r2SCAN+rVV10 predicts that Sr3O2I2 (C2/m) has an electron effective mass of 0.59 m_e.